Simulation summary

Compound  Space group  Case  Functional  Remark  Result
F⁻ + Sn(NH2)2⁺ ion-pair channel of gas-phase SnF(NH2)2 under electron impact  -  -  ωB97M-V//ωB97X-D3(BJ)  not checked against measurements  reaction threshold energy from thermochemistry at 0 K 8.29 eV
a-InGaZnO4 obtained at a quenching rate of 3 K ps⁻¹  -  Ga atom (bonded to 4 O; 3.50 Å from the defect) at interstitial H (charge +1; as a hydroxyl; nearest metals Zn at 2.5 Å, Zn at 2.6 Å, In at 2.7 Å, Zn at 2.9 Å and Zn at 3.0 Å)  r2SCAN  such values missed their lab check; a learned potential made the glass  ⁷¹Ga quadrupole coupling C_Q (eQV_zz/h) -5.1 MHz; asymmetry parameter η of the electric field gradient tensor 0.85
reduction half-reaction [WO2(OH)(H2O)3]⁺ + H⁺ + e⁻ ⇌ [WO(OH)2(H2O)3]⁺ in aqueous solution  -  -  PBE0-D3(BJ)/SMD//B3LYP-D4 with no outer waters  the same calculation in ωB97M-V/SMD missed its lab check; the method's mean absolute error on like measurements is 0.38 V  standard half-cell reduction potential versus SHE -0.30 V
free pair of neutral gallium and osmium atoms  -  lowest state found, impact parameter b = 0, vs. Ecm  scalar-relativistic CCSD(T)  not checked against measurements; lacks spin-orbit coupling, which matters here  minimum interatomic separation R_min in a collision at 3 eV 1.767 Å; minimum interatomic separation R_min in a collision at 10 eV 1.603 Å; minimum interatomic separation R_min in a collision at 100 eV 1.120 Å
splitting of HCOOH* into co-products HCO* and OH* on the (10-15) face of ruthenium  -  -  RPBE//rev-vdW-DF2  not checked against measurements  ΔE_rxn (species adsorbed separately) -0.74 eV
O vacancy near the interface of SiO2 on the polar faces of 4H-SiC  -  depth 3.4 Å from interface 1 into amorphous SiO2, 4H-SiC Si face (0001), site bonded to 2 Si  HSE06  one site in one model; a metastable level; this method missed its lab check; includes rebonding  mass-weighted distortion ΔQ (+2/+1) 8.9 amu^½ Å
an isolated pair of neutral In and Pt atoms  -  lowest electronic state found, relative to the separate atoms  scalar-relativistic ωB97M-V  not checked against measurements; lacks spin-orbit coupling, which matters here  interatomic potential at 1.1 Å 195.9 eV; interatomic potential at 1.2 Å 126.8 eV; interatomic potential at 1.3 Å 82.35 eV; interatomic potential at 1.4 Å 52.82 eV; interatomic potential at 1.5 Å 33.05 eV; interatomic potential at 1.6 Å 20.04 eV
Ti-doped orthorhombic Pbcn HfO2 with 25% of cation sites doped  -  relaxed lattice parameters and positions (zero stress), one Hf24Ti8O64 SQS, no configurational averaging  r2SCAN+rVV10  -  average volume per cation 34.89 Å^3
Gd-substituted m-phase Hf0.5Zr0.5O2 (P21/c) with a Gd cation fraction of 12.5% and a compensating O-vacancy fraction of 3.12%  -  epitaxial constraint: polar phase (111), biaxial strain +2%, orientation of lowest energy for this phase, 1 SQS, Hf14Zr14Gd4O62  r2SCAN+rVV10  -  effective coordination number of oxygen 3.3; mean bond length around O 2.137 Å
ferroelectric LiTaO3  R3c  substitutional nitrogen on the oxygen site  G₀W₀@r2SCAN + r2SCAN relaxation energies  an unsure finite-size correction; the host's gap is unsure; not converged with the cell's size; not checked against measurements  E(+4/+5) - E_VBM 1.49 eV
Si(100)-2×1 saturated with one OH and one H per dimer (OH groups aligned on one side of the row)  -  band of the O-H stretch of OH bonded to Si (4 modes per cell), supercell cross-section 1.2 nm²  PBEsol  -  intensity-weighted centroid of the harmonic frequencies 3675 cm⁻¹
clean Ta(110) surface  -  etch step ClF3(g) → Cl (on 3 Ta) + 3 F (each on 3 Ta) (ClF3 breaking its Cl-F bond), 1.23 nm^2 surface supercell  r2SCAN+rVV10  not checked against measurements  reaction energy referenced to the separated reactants -16.26 eV
an O vacancy with added H near the interface of amorphous HfO2 on amorphous InGaZn4O7  -  0.9 Å into the amorphous InGaZn4O7 from interface 2  HISS  one site in one model; shallow levels aren't counted; the passivant doesn't stay bonded at the defect; a nearby site is lower; a lower state of another sort isn't counted; includes a wider rearrangement of the stack; its depth differs with its charge  equilibrium trap charge state with EF at Ev of a-InGaZn4O7 3 e; stable defect charge for the Fermi level at the bottom of the conduction band of amorphous InGaZn4O7 1 e
interstitial H in non-crystalline Ga-Zn oxide of metal ratio Ga:Zn = 1:2  -  -  DD-PBE0 + transition-state theory with r2SCAN prefactors  a learned potential made the glass; the activation energy is too high, to judge by measurements  standard deviation among samples of the activation energy of the defect diffusivity D, charge +1, 100 to 400 °C 0.11 eV
wurtzite AlN with Zn on 8.33% of the cation sites and Ti on 8.33% of the cation sites  -  (0001) film at 0% biaxial strain, one quasi-random Al40Zn4Ti4N48 cell  LDA  the same calculation in r2SCAN+rVV10 missed its lab check  ε∞ (E ⊥ c) 5.04; high-frequency dielectric constant parallel to the c axis 5.51
splitting of chemisorbed CH3CH(CH2)CH3 into adsorbed CH3C(CH2)CH3 and a hydrogen adatom on Al-terminated θ-CuAl2(001)  -  -  harmonic transition-state theory on RPBE//rev-vdW-DF2  -  log10 of the forward rate constant in s⁻¹ at 200 °C 3.3; log10 of the forward rate constant in s⁻¹ at 300 °C 5.0; log10 of the forward rate constant in s⁻¹ at 400 °C 6.2; log10 of the reverse rate constant in s⁻¹ at 300 °C, per site at unit coverages 9.0